Computed values

C replacing O, plus added H, near the interface of an amorphous Al2O3 layer on amorphous InGaZnO4, a-InGaZnO4 side of interface 2, d = 0.1 Å
functional: r2SCAN
remark: one site in one model; one charge is only metastable; the glass itself may hold the carrier; the passivant doesn't stay bonded at the defect; includes a wider rearrangement of the stack; an unsure charge correction; the same calculation in HSE06 missed its lab check
transition level above valence band of amorphous InGaZnO4 (+7/+5): 1.75 eV

the reactant complex of the gas-phase reaction Ru(C2H5)Cp(CO)2 + SiCl(OSiH3)3 → Ru(C2H5)Cl(CO)2 + Si(OSiH3)3(cyclo[CHCHCHCHCH]), singlet; second reactant: a molecular model of a chloride; surface modeled: silica
functional: PW6B95-D3(BJ)//ωB97X-D3(BJ)
remark: not checked against measurements
enthalpy at 298 K relative to the separated reactants: -29.5 kJ/mol

H-terminated Si(100)-(2×1) (initially one H per dimer atom) with 0.8 H atoms per nm² replaced by I, recoil ejection of SiI from the surface, center-of-mass impulse on SiI along the outward normal, with its Si atom 2.29 Å below the highest atom and 3 Si-Si bonds to the substrate, cell area 1.18 nm², T = 0 K
functional: r2SCAN+rVV10 on r2SCAN geometries
remark: the same calculation in r2SCAN missed its lab check on differences between elements' cohesive energies
frozen-atom removal energy (to take neutral SiI far away with every atom frozen): 6.69 eV

polar orthorhombic HfO2 (space group 29) with cation-site Ba at 6.25% and compensating O vacancies on 3.12% of the O sublattice, (111)-oriented film at +2% epitaxial strain, biaxial, one Hf30Ba2O62 special quasirandom structure, uniform switching through the Pbcm phase, oxygen ions passing through the cation planes
functional: r2SCAN+rVV10
volume per cation site (at the transition state): 34.08 Å³
calculated band gap (at the transition state): 4.0 eV

clean (001)-oriented monoclinic HfO2 surface, intact adsorbed O3, coverage 0.95 × 10¹⁴ cm⁻²
functional: r2SCAN on r2SCAN+rVV10 geometries
remark: the surface is metastable, as it has a lower form; at best metastable, as a reacted form is lower; a bond of the surface opens
shift of the vacuum level by the adsorbate (relative to the adsorbate-free surface): 0.33 eV

initially bare diamond(100), with symmetric dimers (2×1), after adsorbing 7.9 HF per nm², 1.01 nm^2 surface supercell
functional: r2SCAN+rVV10
remark: from a provisional projection; r2SCAN+rVV10's magnetism here may be an artefact
mean H-C ICOHP (added H bonded to 1 C): -8.45 eV
mean H-C bond order ICOBI (added H bonded to 1 C): 0.90

Pt in Fm-3m, crystal surface cut parallel to the (3 -1 1) plane, off-cut from (100), not reconstructed
functional: r2SCAN+rVV10 on rescaled PBEsol geometries
remark: not checked against measurements
work function: 5.7 eV

a single Hf adatom at a B step (with a triangular microfacet) of Ti(0001)
functional: transition-state theory on RPBE with PBEsol's prefactor
remark: the same calculation in r2SCAN+rVV10 missed its lab check on barriers; the adatom is metastable, as it's lower once it enters or rearranges the surface; the prefactor is assumed, and may be tenfold off; only a scale, as the barrier is under 3 kT
rate per path of hopping on the terrace (25 °C): 7.6e+11 s⁻¹
rate per path of hopping on the terrace (100 °C): 8.8e+11 s⁻¹
rate per path of hopping on the terrace (250 °C): 1e+12 s⁻¹
rate per path of hopping on the terrace (400 °C): 1.1e+12 s⁻¹

amorphous indium-zinc oxide (5:1 In:Zn), O atom (bonded to 4 In; 2.75 Å from the defect) at an O vacancy (charge +2; the missing O was bonded to 2 In and 1 Zn; nearest metals Zn at 2.3 Å, In at 2.5 Å, In at 2.9 Å, Zn at 3.2 Å and In at 3.2 Å)
functional: r2SCAN
remark: not checked against measurements; a learned potential made the glass; without the cell's charged background, about 0.2 eV higher per unit of positive charge; with the core hole its sign may differ
initial-state O 1s binding-energy shift (relative to its element's mean in the defect-free film): 0.19 eV
initial-state O 1s binding-energy shift (relative to the same atom without the defect): 0.13 eV

2H-WSe2, complex formed by nitrogen replacing selenium and a vacant selenium site (N_Se–Va_Se), 2H polytype, at the measured lattice, charge 0, C1 but nearly C3v symmetry, local vibrational mode: the 3rd highest of 3
functional: r2SCAN
share of the mode's kinetic energy (on the defect's N): 0.83
share of the mode's kinetic energy (on a W 1.95 Å from the defect's N, the higher in share of 2 such): 0.06
share of the mode's kinetic energy (on a W 1.95 Å from the defect's N, the lower in share of 2 such): 0.06
share of the mode's kinetic energy (on a W 1.94 Å from the defect's N): 0.04
angle of the motion from the c axis (for the defect's N): 4 degrees

amorphous phase of Hf2Si2O5N2, reaction Si-O + H2 → Si-H + H-O of one molecule with one Si-O bond, at one 1.59 Å bond picked as typical, with the attacked Si bonded to 2 O and 2 N, and the leaving O to 1 Si and 1 Hf at an angle of 171° to the bond
functional: r2SCAN+rVV10
remark: a learned potential made the glass; the attacked bond doesn't fully break
zero-point correction to the reaction energy (from the free gas and the empty glass): 0.26 eV

interstitial-type O defect near the boundary of non-crystalline La2O3 on non-crystalline SiO2, inside the amorphous La2O3 film, 5.3 Å off interface 1, +2 state bonded to 3 lanthanum and 1 oxygen, -2 state bonded to 4 lanthanum
functional: TASK
remark: one site in one model; includes a wider rearrangement of the stack; the defect moves or rebonds away from this site; the same calculation in HSE06 missed its lab check
transition level above valence band of amorphous La2O3 (0/-2): 0.69 eV